Calculated properties

amorphous In-Ga-Zn-O (In:Ga:Zn = 2:1:2), H atom (neighbours Zn at 1.66 Å (which has 4 O); nearest O at 2.66 and 2.68 Å) with the most spin in its sphere at interstitial H (charge 0; as H on metal; nearest metals Zn at 1.7 Å, Ga at 3.0 Å, Zn at 3.4 Å, In at 3.4 Å and In at 3.5 Å) / r²SCAN (remark: a learned potential made the glass; the structure isn't a minimum in HSE06; this form is never the stable one in HSE06) / site-projected s spin magnetisation (PAW sphere): 0.243 electrons
amorphous In-Ga oxide (In:Ga = 2:1), In atom (neighbours O at 2.04, 2.11, 2.16, 2.16 and 2.18 Å; nearest metal Ga at 3.09 Å; 2.27 Å from the defect) at an O vacancy (charge +1; the missing O was bonded to 2 In and 2 Ga; nearest metals In at 1.8 Å, Ga at 2.0 Å, In at 2.3 Å, Ga at 2.8 Å and Ga at 3.4 Å) / LAK on r2SCAN geometries (remark: a learned potential made the glass; it may ionize in a larger cell; this form is never the stable one in HSE06) / site-projected s spin magnetisation (PAW sphere): 0.011 electrons / α minus β p-electron population in the atom's PAW sphere: 0.013 electrons / on-site d spin population (PAW sphere): 0.008 electrons
melt-quenched amorphous InGaZnO4 (quench rate 270 K/ps), In atom (neighbours O at 2.10, 2.12, 2.14 and 2.14 Å; nearest metal In at 3.13 Å; 2.18 Å from the defect) with the most spin in its sphere at an O vacancy (charge +1; the missing O was bonded to 2 In, 1 Ga and 1 Zn; nearest metals Ga at 1.9 Å, Zn at 2.0 Å, In at 2.2 Å, In at 2.3 Å and Ga at 3.7 Å) / HSE06 on r2SCAN geometries (remark: a learned potential made the glass; it may ionize in a larger cell; this form is never the stable one in HSE06) / site-projected s spin magnetisation (PAW sphere): 0.058 electrons / α minus β p-electron population in the atom's PAW sphere: 0.021 electrons / on-site d spin population (PAW sphere): 0.005 electrons
a-InGaO (In:Ga = 1:2), O atom (neighbours Ga at 1.98 Å (which has 5 O), Ga at 2.03 Å (4 O), In at 2.23 Å (7 O), In at 2.27 Å (5 O); 2.59 Å from the defect) at an O vacancy (charge +1; the missing O was bonded to 3 Ga; nearest metals Ga at 1.8 Å, Ga at 2.0 Å, Ga at 2.2 Å, In at 3.3 Å and Ga at 3.4 Å) / LAK on r2SCAN geometries (remark: a learned potential made the glass; this form is never the stable one in HSE06) / site-projected s spin magnetisation (PAW sphere): 0.007 electrons / α minus β p-electron population in the atom's PAW sphere: 0.074 electrons
a-InGaO (In:Ga = 1:1), In atom (neighbours O at 2.04, 2.05 and 2.11 Å; nearest metal Ga at 3.02 Å; 1.97 Å from the defect) at an O vacancy holding one H (charge 0; as H on metal; the missing O was bonded to 3 Ga; nearest metals Ga at 1.8 Å, In at 2.0 Å, Ga at 2.7 Å, Ga at 3.3 Å and Ga at 3.4 Å) / r²SCAN (remark: a learned potential made the glass; this form is never the stable one in HSE06) / site-projected s spin magnetisation (PAW sphere): 0.026 electrons / α minus β p-electron population in the atom's PAW sphere: 0.057 electrons / on-site d spin population (PAW sphere): 0.016 electrons
a-InZnO (In:Zn = 1:1), O atom (neighbours In at 2.07 Å (which has 4 O), Zn at 2.10 Å (5 O), In at 2.12 Å (5 O), In at 2.16 Å (5 O); 2.83 Å from the defect) with the most spin in its sphere at an O vacancy (charge +1; the missing O was bonded to 3 In; nearest metals In at 2.2 Å, In at 2.2 Å, In at 2.4 Å, Zn at 3.2 Å and Zn at 3.4 Å) / r²SCAN (remark: a learned potential made the glass; it may ionize in a larger cell; this form is never the stable one in HSE06) / site-projected s spin magnetisation (PAW sphere): 0.009 electrons / α minus β p-electron population in the atom's PAW sphere: 0.077 electrons
amorphous In-Ga-Zn oxide (In:Ga:Zn = 2:3:1), In atom (neighbours O at 2.16, 2.17, 2.20, 2.24, 2.37 and 2.46 Å; nearest metal In at 3.08 Å; 5.22 Å from the defect) at an O vacancy (charge +1; the missing O was bonded to 2 In and 2 Ga; nearest metals Ga at 1.9 Å, In at 2.0 Å, In at 2.6 Å, Ga at 2.7 Å and Zn at 3.0 Å) / r²SCAN (remark: a learned potential made the glass; this form is never the stable one in HSE06) / site-projected s spin magnetisation (PAW sphere): 0.001 electrons / α minus β p-electron population in the atom's PAW sphere: 0.000 electrons / on-site d spin population (PAW sphere): 0.000 electrons
amorphous In-Ga-Zn oxide (In:Ga:Zn = 1:1:2), Ga atom (neighbours O at 1.80, 1.83 and 1.87 Å; nearest metal Zn at 2.75 Å; 1.88 Å from the defect) with the most spin in its sphere at an O vacancy (charge +1; the missing O was bonded to 1 In, 1 Ga and 2 Zn; nearest metals Zn at 1.8 Å, Ga at 1.9 Å, In at 2.2 Å, Zn at 2.4 Å and In at 3.4 Å) / r²SCAN (remark: a learned potential made the glass; it may ionize in a larger cell; this form is never the stable one in HSE06) / site-projected s spin magnetisation (PAW sphere): 0.049 electrons / α minus β p-electron population in the atom's PAW sphere: 0.071 electrons / on-site d spin population (PAW sphere): 0.013 electrons
a-InZnO (In:Zn = 1:2), Zn atom (neighbours O at 1.93, 1.96 and 2.00 Å; nearest metal Zn at 2.86 Å; 1.95 Å from the defect) at an O vacancy holding one H (charge 0; as H on metal; the missing O was bonded to 1 In and 3 Zn; nearest metals In at 1.9 Å, Zn at 1.9 Å, In at 2.4 Å, In at 2.6 Å and Zn at 3.2 Å) / HSE06 on r2SCAN geometries (remark: a learned potential made the glass; it may ionize in a larger cell; this form is never the stable one in HSE06) / site-projected s spin magnetisation (PAW sphere): 0.047 electrons / α minus β p-electron population in the atom's PAW sphere: 0.042 electrons / on-site d spin population (PAW sphere): 0.002 electrons
amorphous In-Ga-Zn-O (In:Ga:Zn = 1:2:1), H atom (neighbours Zn at 1.78 Å (which has 4 O); nearest O at 2.42 and 2.43 Å) with the most spin in its sphere at interstitial H (charge 0; as H on metal; nearest metals Zn at 1.8 Å, Ga at 2.5 Å, Ga at 2.9 Å, Ga at 3.0 Å and Ga at 3.1 Å) / LAK on r2SCAN geometries (remark: a learned potential made the glass; this form is never the stable one in HSE06) / site-projected s spin magnetisation (PAW sphere): 0.294 electrons
a-GaZnO (Ga:Zn = 1:1), Ga atom (neighbours O at 1.82, 1.84, 1.84 and 1.88 Å; nearest metal Zn at 3.01 Å; 4.8 Å from the defect) at an O vacancy (charge +1; the missing O was bonded to 2 Ga and 1 Zn; nearest metals Ga at 1.8 Å, Zn at 2.2 Å, Ga at 2.9 Å, Zn at 2.9 Å and Ga at 3.2 Å) / HSE06 on r2SCAN geometries (remark: a learned potential made the glass; this form is never the stable one in HSE06) / site-projected s spin magnetisation (PAW sphere): 0.002 electrons / α minus β p-electron population in the atom's PAW sphere: 0.003 electrons / on-site d spin population (PAW sphere): 0.001 electrons
a-GaZnO (Ga:Zn = 5:1), Ga atom (neighbours O at 1.84, 1.85, 1.88 and 1.88 Å; nearest metal Ga at 2.97 Å; 4.73 Å from the defect) at an O vacancy (charge +1; the missing O was bonded to 2 Ga and 1 Zn; nearest metals Ga at 1.9 Å, Ga at 2.0 Å, Zn at 2.5 Å, Ga at 3.0 Å and Ga at 3.2 Å) / LAK on r2SCAN geometries (remark: a learned potential made the glass; this form is never the stable one in HSE06) / site-projected s spin magnetisation (PAW sphere): 0.003 electrons / α minus β p-electron population in the atom's PAW sphere: 0.004 electrons / on-site d spin population (PAW sphere): 0.001 electrons